Simulation summary

At the RPBE//r2SCAN+rVV10 level, the reaction O-AlMe(OiPr)* + H → O-AlMe(OCMe2)* + H2 (hydrogen abstraction by a radical; following O-H* + AlMe2(OiPr) → O-AlMe(OiPr)* + CH4; the grafted Al is bonded to one O and one OH of the surface) on α-cristobalite SiO₂(101) terminated by 4.9 non-geminal single silanol groups per nm² (A = 1.63 nm² per surface cell) (remark: not checked against measurements) shows a binding energy before reaction (negative if bound) of 0.10 eV, a reaction energy ΔE, separated reactants → separated products of -0.57 eV, an energy of reaction from isolated reactants to adsorbed products, before any product desorbs of -0.55 eV and an E_des of the gaseous product of -0.02 eV.
At the harmonic transition-state theory on RPBE//rev-vdW-DF2 level, the reaction Si2* → 2 Si* on Si-terminated NiSi2(111) (remark: an adsorbate's atoms are at most weakly bonded to each other) shows a lg(k_fwd/s⁻¹) at 200 °C of 11.9, a lg(k_fwd/s⁻¹) at 300 °C of 12.0 and a lg(k_fwd/s⁻¹) at 400 °C of 12.1.
According to PBEsol + spin-orbit coupling + Landauer transport, a twin boundary on the (213̄1) plane of hcp Os (remark: the same calculation in r2SCAN missed its lab check) has an area-normalized resistance of 1.29 fΩ m², an average reflection probability R of 60.0 % and an area-normalised Landauer conductance, G/A of 0.4651 ×10¹⁵ S/m².
At the rev-vdW-DF2 level, a 6-atom Au nanocluster on the CH₃-capped Si(111) surface, one CH₃ per top Si atom (no reaction with the surface) (remark: the same calculation in r2SCAN+rVV10 missed its lab check) shows an energy of the heaped or upright form less the flat-lying form of 0.12 eV.
At the hybrid DFT (HSE06) level, interstitial oxygen near the interface between amorphous SiO₂ and the underlying amorphous InGaZnO₄ (d = 1.1 Å from interface 2 into a-InGaZnO₄, bonding: 3 In (q = +2), 1 Ga + 2 Zn (q = -2)) (remark: one site in one model) shows a net spin moment, q = -2 of 0.00 μB, a shortest bond length of the O atom, to Ga, charge state -2 of 1.778 Å and an intrinsic atomic orbital charge, O atom, q = -2 of -1.18 e.
At the B2GP-PLYP-D3(BJ)//ωB97X-D3(BJ) level, gaseous LaH (name: lanthanum monohydride) (remark: not checked against measurements; not a one-electron transition, so may not be a spectrum's first strong band) shows a vertical IE of 5.58 eV.
At the hybrid DFT (HSE06) level, interstitial H in amorphous In-Zn oxide (In:Zn = 1:1) (mean over sites) (remark: a learned potential made the glass; not checked against measurements; in r2SCAN it would probably ionise first at some sites; a larger cell would probably lower r2SCAN's barrier at some sites) shows a lowest barrier for a single H hop between metal atoms, charge state -1 of 0.81 eV.
According to LAK on r2SCAN geometries, a Ga atom (bonded to 5 O and 1 H; to 6 O without the defect; 2.07 Å from the defect) at an O vacancy holding one H (charge -1; as H on metal; the missing O was bonded to 2 In, 1 Ga and 1 Zn; nearest metals Zn at 1.6 Å, Ga at 2.2 Å, In at 2.4 Å, Ga at 3.1 Å and In at 3.3 Å) in a-InGaZnO₄ (remark: such values missed their lab check; a learned potential made the glass; metals trap two of the electrons, and in HSE06 such forms are almost never as stable as charge +1) has a nuclear quadrupole coupling constant C_Q of ⁷¹Ga of 19.6 MHz.
According to B3LYP-D4/C-PCM, the first transition state for cleavage of the Ge–Si bond in the SiGe cluster model Ge(GeH₃)(SiH₃)(OH)-SiH₃ by OH⁻ in aqueous solution (3 further explicit waters, etchant at 1 mol/L, associative path; at this point: Ge-O forms and H transfer) has a length of the Ge–Si bond to the leaving group of 2.392 Å, a magnitude of the imaginary frequency ν‡ of 753 1/cm, a forming Ge–O bond distance of 2.743 Å and a bond angle between the attacking and departing groups of 73 °.
According to HISS, V_O near the a-HfO₂/a-InGaZn₄O₇ interface (at a depth of 6.7 Å in amorphous InGaZn₄O₇ from interface 1, with 2 Ga and 1 Zn nearest neighbors, E_F = E_VBM of a-InGaZn₄O₇, relative to molecular O₂) (remark: one site in one model; not converged with the cell's size; a lower structure may be missing; not checked against measurements) has a ΔE_f, charge state +2 of -3.04 eV.
At the rev-vdW-DF2 level, NHN* → N₂* + H* on N/Ti-terminated TiN(100) (remark: not checked against measurements) shows a reaction energy with each species adsorbed separately of -0.43 eV.
According to DFT (PBEsol), wurtzite AlN with Mg on 8.33% of the cation sites and Si on 8.33% of the cation sites ((0001) film at +2% biaxial strain, one quasi-random Al40Mg4Si4N48 cell, single domain) (remark: not checked against measurements) has a stiffness coefficient C11 of 328 GPa, a stiffness coefficient C12 of 106 GPa, a stiffness coefficient C13 of 104 GPa, a stiffness coefficient C33 of 277 GPa and a stiffness coefficient C44 of 114 GPa.
At the r2SCAN+rVV10 level, the reaction Si-H + NH3 → Si-NH2 + H2 of one molecule with one Si-H bond in hydrogenated amorphous silicon carbonitride (SiCN:H) with 21% H (modelled as Si46N32C26H28) (at one 1.49 Å bond picked as typical, with the attacked Si bonded to 1 H, 1 N and 2 C, and the leaving H to 1 Si) (remark: barely checked against measurements; the glass is a bond-switching model; this glass's gap and easiest reactions may be those of defects; probably about 0.2 eV too low, to judge by coupled cluster on molecules; the highest of 2 saddles; a higher saddle may lie on the way) shows a transition-state energy relative to the gas-phase molecule and pristine glass of 1.75 eV.
At the r2SCAN+rVV10 level, C replacing N at the 180° (101̄0) DW in wurtzite-phase AlN (IDB* (zigzag) domain wall, total defect charge q = -1, one per 185 Å² of wall area, no bowing or kinks during wall motion) (remark: not checked against measurements) shows a pristine-wall migration barrier for the same area of wall of 6.034 eV.
At the PBE0-D3(BJ)/SMD//B3LYP-D4 with no outer waters level, 1:1 complex formation in water (ReO₃(OH)(H₂O) + HF ⇄ ReO₃F(H₂O)₂) (remark: not checked against measurements, and ωB97M-V/SMD's mean absolute error on binding constants is 8.1 log units) shows a common logarithm of the reaction equilibrium constant at 25 °C of 1.7.
According to optB88-vdW//rev-vdW-DF2, the reaction Rh(C2H4)2(acac)(g) + 7 HCOOH(g) → Rh(s) + 16 CO(g) + 29/2 H2(g) (acac: acetylacetonate) (remark: this method missed its lab check, putting depositions too far uphill) has a ΔE_elec of reaction of 18.93 eV, a reaction free energy ΔG(T = 200 °C, p_i = 1 bar for each gas) of 0.46 eV, a reaction free energy ΔG(T = 300 °C, p_i = 1 bar for each gas) of -2.62 eV and a reaction free energy ΔG(T = 400 °C, p_i = 1 bar for each gas) of -5.71 eV.